Calculations on the aqueous cleavage of the Ge-N bond of Ge(OH)3-NH2 (a cluster model of the oxidised surface of a nitride of Ge) by HF2⁻ (3 further explicit waters, etchant at 1 mol/L, an alternative to the lowest path found, associative path) with r2SCAN-D4/SMD//B3LYP-D4 (remark: this method missed its lab check) yield a Gibbs energy barrier at 25 °C (largest rise from the reactants or any minimum reached first) of 36.4 kJ/mol.
With r2SCAN ΔSCF, we obtain for a Ga atom (with a share of the trapped electrons; neighbours O at 1.84, 1.88 and 2.00 Å; nearest metal Zn at 2.49 Å; 2.49 Å from the defect) at interstitial H (charge -1; as a hydroxyl; nearest metals Ga at 2.5 Å, Ga at 2.5 Å, Zn at 2.6 Å, Zn at 2.7 Å and Ga at 3.1 Å) in gallium zinc oxide (amorphous, 2 Ga per 1 Zn) (remark: not checked against measurements; a learned potential made the glass; metals trap two of the electrons, and in HSE06 such forms are almost never as stable as charge +1; includes a lasting rearrangement of the glass; without the cell's charged background, about 0.2 eV higher per unit of positive charge) a core-level Ga 2p binding-energy shift (relative to its element's mean in the defect-free film) of -0.34 eV.
With r2SCAN+rVV10 on rev-vdW-DF2 geometries, we obtain for an ordered monolayer of the amine C8H19N (R-NH2 → RNH2*, R = octyl) on pristine m-HfO₂(001) (2.53 molecules per square nanometre, with 2 in the computational cell) (remark: this kind of calculation missed its lab check; such changes were mostly too negative; includes a rearrangement of the surface) a change in work function on coating (the step in the vacuum level, with no band bending) of -1.82 eV.
With optB88-vdW on rev-vdW-DF2 geometries, we obtain for an ordered monolayer of the thiol C8H18S (R-SH → RS* + ½ H2, R = octyl) on bare TiN(100) (3.2 molecules per nm², 2 per cell) (remark: not checked against measurements; noisy by about 0.05 eV) a work function of the uncoated surface of 3.19 eV.
With DFT-PBEsol, we obtain for wurtzite AlN with Zn on 8.33% of the cation sites and Si on 8.33% of the cation sites ((0001) film at -3% biaxial strain, one quasi-random Al40Zn4Si4N48 cell, single domain) (remark: the same calculation in r2SCAN+rVV10 missed its lab check) a piezoelectric constant d33,f of a clamped film (along its normal) of 2.24 pm/V.
Calculations on the electron-induced dipolar dissociation of gaseous SnO(OH)₂ into O⁻ and Sn(OH)₂⁺ with PBE0-D3(BJ)//ωB97X-D3(BJ) (remark: not checked against measurements) yield a thermochemical threshold energy at 0 K of 10.27 eV.
Calculations on CH₃C(CH₂)CH₃/MoSi₂(101̄1) (hexagonal phase, Si termination) with detailed balance with unit sticking on r2SCAN+rVV10//rev-vdW-DF2 (remark: the same calculation in rev-vdW-DF2 missed its lab check on binding energies) yield a log10 of the desorption rate constant in s⁻¹ (200 °C) of 2.4, a log10 of the desorption rate constant in s⁻¹ (300 °C) of 5.1 and a log10 of the desorption rate constant in s⁻¹ (400 °C) of 7.0.
Calculations on an O atom (neighbours Ga at 1.88 Å (which has 4 O), Ga at 1.91 Å (4 O), In at 2.13 Å (4 O); 3.24 Å from the defect) at an O vacancy (charge +1; the missing O was bonded to 3 In and 1 Ga; nearest metals In at 1.6 Å, Ga at 2.0 Å, In at 2.5 Å, In at 2.7 Å and Zn at 3.3 Å) in amorphous In-Ga-Zn-O (In:Ga:Zn = 3:2:1) with DFT (r2SCAN) (remark: not checked against measurements; a learned potential made the glass; it may ionize in a larger cell; this form is never the stable one in HSE06) yield an isotropic ¹⁷O hyperfine coupling of -51.5 MHz, a principal ¹⁷O hyperfine value (smallest in size) of -48.2 MHz, a principal ¹⁷O hyperfine value (middle in size) of -48.6 MHz and a principal ¹⁷O hyperfine value (largest in size) of -57.6 MHz.